formula, symmetry, case, method, remark, result
tetragonal InAlSb₂, P-4m2, -, r2SCAN+rVV10, -, mean phonon frequency (In) 118 cm-1; mean phonon frequency (Al) 269 cm-1; mean phonon frequency (Sb) 122 cm-1
monoclinic La₂O₂(SeO₄), C2/c, T = 600 K, r2SCAN, -, cubic forces at classical thermal displacements percent of harmonic 23; four phonon percent of heat carrying phonons scattering 13; tunnelling percent of conductivity 22
NiInCr4S8, F-43m, -, r2SCAN, -, volume 18 Å³ per atom
olivine Mg₂GeO₄, -, T = 300 K, r2SCAN, -, lattice thermal conductivity (a) 5.3 W/(m K); lattice thermal conductivity (b) 9.0 W/(m K); lattice thermal conductivity (c) 9.9 W/(m K)
defect chalcopyrite ZnAl₂Te₄, -, -, r2SCAN, -, refractive indices for light polarised (across c) 2.716; refractive indices for light polarised (along c) 2.722
alpha-alane (AlH₃), -, holes, HSE06 with spin–orbit coupling, -, Seebeck coefficient at 300 K (doping 1e+18 per cm³) 810 μV/K; Seebeck coefficient at 300 K (doping 1e+19 per cm³) 612 μV/K; Seebeck coefficient at 300 K (doping 1e+20 per cm³) 413 μV/K; Seebeck coefficient at 300 K (doping 1e+21 per cm³) 214 μV/K
tetragonal CdIn₂Se₄, I-42m, -, r2SCAN+rVV10 and r2SCAN, -, mean longitudinal polar phonon 23 meV
marcasite-type RuN₂, -, T = 600 K, r2SCAN, "metallic, and in good metals electrons carry most of the heat; by r2SCAN, their part is 23 W/(m K) at 300 K; the lattice part leaves out scattering by electrons, so may be too high", lattice thermal conductivity (a) 11 W/(m K); lattice thermal conductivity (b) 18 W/(m K); lattice thermal conductivity (c) 11 W/(m K)